Computed values

[hybrid DFT (HSE06)] Ba2NdSbO6 (space group R-3) (remark: 4f levels left out): calculated least direct gap = 5.81 eV, calculated band gap with spin-orbit coupling = 5.73 eV, calculated least direct gap with spin-orbit coupling = 5.81 eV
[r²SCAN+rVV10] C4H16ClN8NpO6 (space group C2/c): calculated least direct gap = 2.03 eV, calculated band gap with spin-orbit coupling = 1.85 eV
[hybrid DFT (HSE06)] Tl2PaTaO6 (space group Fm-3m): calculated least direct gap = 3.25 eV, calculated band gap with spin-orbit coupling = 3.01 eV, calculated least direct gap with spin-orbit coupling = 3.17 eV
[hybrid DFT (HSE06)] CaMgS2 (space group Cmcm): calculated least direct gap = 4.07 eV, calculated band gap with spin-orbit coupling = 4.00 eV
[hybrid DFT (HSE06)] NaCe4N5 (space group C2/m): calculated least direct gap = 0.37 eV
[hybrid DFT (HSE06)] Li2BaGeSe3S (space group Cm): calculated least direct gap = 2.45 eV, calculated band gap with spin-orbit coupling = 2.45 eV
[hybrid DFT (HSE06)] NiP2O7 (space group P-1): calculated least direct gap = 1.14 eV
[hybrid DFT (HSE06)] NaMg4Os2H13 (space group P63/mmc): calculated least direct gap = 4.54 eV, calculated band gap with spin-orbit coupling = 4.37 eV, calculated least direct gap with spin-orbit coupling = 4.37 eV
[hybrid DFT (HSE06)] LiMgPdF6 (space group P4_2nm): calculated least direct gap = 2.42 eV
[DFT (r2SCAN)] RbKHF (space group R3m): calculated least direct gap = 4.54 eV
[hybrid DFT (HSE06)] SmBiO2Br2 (space group P4mm) (remark: 4f levels left out): calculated least direct gap = 3.61 eV
[hybrid DFT (HSE06)] AgIBr (space group P-1): calculated least direct gap = 1.77 eV, calculated band gap with spin-orbit coupling = 1.57 eV, calculated least direct gap with spin-orbit coupling = 1.74 eV
[hybrid DFT (HSE06)] C16H11N4O3Re (space group P-1): calculated least direct gap = 2.67 eV, calculated band gap with spin-orbit coupling = 2.66 eV, calculated least direct gap with spin-orbit coupling = 2.66 eV
[hybrid DFT (HSE06)] BiSe2 (bismuth diselenide) (space group C2/m): calculated least direct gap = 1.08 eV, calculated band gap with spin-orbit coupling = 0.45 eV, calculated least direct gap with spin-orbit coupling = 0.45 eV
[DFT (r2SCAN)] BaCu(SeO4)2 (space group P-1): calculated least direct gap = 1.32 eV
[hybrid DFT (HSE06)] K2ZnNiF6 (space group Fm-3m): calculated least direct gap = 6.21 eV
[hybrid DFT (HSE06)] Na2AgCeBr8 (space group P-1): calculated least direct gap = 1.25 eV
[hybrid DFT (HSE06)] C32H32N2 (space group P-1): calculated least direct gap = 3.32 eV, calculated band gap with spin-orbit coupling = 3.27 eV
[r²SCAN+rVV10] Na2PuSbTe4 (space group P2/m): calculated least direct gap = 0.56 eV, calculated band gap with spin-orbit coupling = 0.53 eV
[hybrid DFT (HSE06)] Gd2H2BrCl3 (space group P3m1): calculated least direct gap = 5.10 eV
[r²SCAN+rVV10] CuS2O5 (space group C2/c): calculated least direct gap = 1.35 eV
[hybrid DFT (HSE06)] Cs3Pb2Br3Cl4 (space group Immm): calculated least direct gap = 2.76 eV, calculated band gap with spin-orbit coupling = 1.83 eV, calculated least direct gap with spin-orbit coupling = 1.83 eV
[DFT (r2SCAN)] GaNb(PO4)2(SO4) (space group Cc): calculated least direct gap = 3.29 eV
[hybrid DFT (HSE06)] C5H10ClN3 (space group P2_1/c): calculated least direct gap = 5.97 eV, calculated band gap with spin-orbit coupling = 5.55 eV
[DFT (r2SCAN)] Li4PbPtO6 (space group C2): calculated least direct gap = 2.38 eV, calculated band gap with spin-orbit coupling = 1.96 eV
[DFT (r2SCAN)] ThPN3 (space group Cmcm): calculated least direct gap = 3.63 eV, calculated band gap with spin-orbit coupling = 3.46 eV
[GW (G₀W₀@r²SCAN)] La2O2(SeO4) (space group C2/c): calculated least direct gap = 6.13 eV, quasiparticle weight at valence top = 0.77, quasiparticle weight at conduction bottom = 0.82, calculated band gap with spin-orbit coupling = 5.94 eV, calculated least direct gap with spin-orbit coupling = 6.10 eV
[hybrid DFT (HSE06)] BaZn3(BO3)2F2 (space group P-3): calculated least direct gap = 6.00 eV, calculated band gap with spin-orbit coupling = 5.68 eV
[hybrid DFT (HSE06)] RbMgAlS3 (space group Cmcm): calculated least direct gap = 4.07 eV, calculated band gap with spin-orbit coupling = 4.07 eV
[hybrid DFT (HSE06)] K2AuPuO6 (space group I4/mmm): calculated least direct gap = 1.92 eV
[hybrid DFT (HSE06)] RbNaAgAs (space group P21/m): calculated least direct gap = 1.75 eV, calculated band gap with spin-orbit coupling = 1.32 eV
[GW (G₀W₀@r²SCAN)] Ca5(BO3)3F (space group Cm): calculated least direct gap = 7.32 eV, quasiparticle weight at valence top = 0.80, quasiparticle weight at conduction bottom = 0.87